Calculated properties

At the LAK on r²SCAN geometries level, a Zn atom (neighbours O at 1.86, 1.95, 2.00 and 2.18 Å; nearest metal Ga at 2.86 Å; 4.53 Å from the defect) at interstitial H (charge 0; as H on metal; nearest metals Zn at 1.6 Å, In at 2.1 Å, Zn at 3.2 Å, In at 3.5 Å and Ga at 3.6 Å) in low-density a-InGaZnO$_{4}$ (ρ = 4.75 g/cm³) (remark: a learned potential made the glass; the structure isn't a minimum in HSE06; this form is never the stable one in HSE06) shows a local s spin magnetization inside the PAW sphere of -0.001 electrons, a p contribution to the atom's net spin in its projector augmented-wave (PAW) sphere of 0.001 electrons and a net spin of d character in the atom's projector augmented-wave sphere of 0.011 electrons.

At the LAK on r²SCAN geometries level, an O atom (neighbours Ga at 1.83 Å (which has 3 O), Zn at 2.00 Å (4 O), Zn at 2.07 Å (4 O), Ga at 2.13 Å (5 O); 2.98 Å from the defect) at an O vacancy (charge +1; the missing O was bonded to 2 Ga and 1 Zn; nearest metals Ga at 1.7 Å, Ga at 1.7 Å, Zn at 2.2 Å, Zn at 2.7 Å and Zn at 3.6 Å) in amorphous Ga-Zn oxide (Ga:Zn = 1:2) (remark: a learned potential made the glass; this form is never the stable one in HSE06) shows a local s spin magnetization inside the PAW sphere of 0.004 electrons and a p contribution to the atom's net spin in its projector augmented-wave (PAW) sphere of 0.073 electrons.

According to LAK on r²SCAN geometries, an H atom (neighbours In at 1.91 Å (which has 3 O), Zn at 1.99 Å (4 O), Zn at 2.07 Å (4 O); nearest O at 2.47 and 2.48 Å) at an O vacancy holding one H (charge 0; as H on metal; the missing O was bonded to 3 In; nearest metals In at 2.0 Å, In at 2.0 Å, In at 2.7 Å, In at 3.4 Å and In at 3.5 Å) in In-Zn-O in the amorphous phase (In:Zn at. ratio 2:1) (remark: a learned potential made the glass; it may ionize in a larger cell; this form is never the stable one in HSE06) has a local s spin magnetization inside the PAW sphere of 0.011 electrons.

According to HSE06 on r²SCAN geometries, a Zn atom (neighbours O at 1.93, 1.99 and 2.01 Å; nearest metal Zn at 2.81 Å; 2.44 Å from the defect) at an O vacancy holding one H (charge 0; as H on metal; the missing O was bonded to 5 Zn; nearest metals Zn at 2.0 Å, Zn at 2.2 Å, Zn at 2.2 Å, Zn at 2.4 Å and Zn at 2.4 Å) in Ga-Zn-O in the amorphous phase (Ga:Zn at. ratio 1:5) (remark: a learned potential made the glass; it may ionize in a larger cell; this form is never the stable one in HSE06) has a local s spin magnetization inside the PAW sphere of 0.055 electrons, a p contribution to the atom's net spin in its projector augmented-wave (PAW) sphere of 0.044 electrons and a net spin of d character in the atom's projector augmented-wave sphere of 0.013 electrons.

At the r²SCAN level, a Ga atom (neighbours O at 1.90, 1.91, 1.92, 1.95 and 2.12 Å; nearest metal In at 3.16 Å; 4.94 Å from the defect) at an O vacancy (charge +1; the missing O was bonded to 1 In, 1 Ga and 1 Zn; nearest metals Ga at 1.7 Å, Zn at 1.9 Å, In at 2.1 Å, In at 3.2 Å and Ga at 3.3 Å) in amorphous In-Ga-Zn oxide (In:Ga:Zn = 4:2:3) (remark: a learned potential made the glass; this form is never the stable one in HSE06) shows a local s spin magnetization inside the PAW sphere of 0.002 electrons, a p contribution to the atom's net spin in its projector augmented-wave (PAW) sphere of 0.002 electrons and a net spin of d character in the atom's projector augmented-wave sphere of 0.001 electrons.

At the r²SCAN level, an O atom (neighbours Ga at 1.85 Å (which has 4 O), Zn at 1.93 Å (4 O), Zn at 1.98 Å (4 O); H at 2.18 Å; 2.18 Å from the defect) at interstitial H (charge 0; as H on metal; nearest metals Zn at 1.8 Å, Zn at 1.8 Å, Ga at 2.9 Å, Ga at 2.9 Å and Zn at 3.2 Å) in a-In–Ga–Zn–O with cation ratio In:Ga:Zn = 1:3:6 (remark: a learned potential made the glass; the structure isn't a minimum in HSE06; this form is never the stable one in HSE06) shows a local s spin magnetization inside the PAW sphere of 0.007 electrons and a p contribution to the atom's net spin in its projector augmented-wave (PAW) sphere of 0.180 electrons.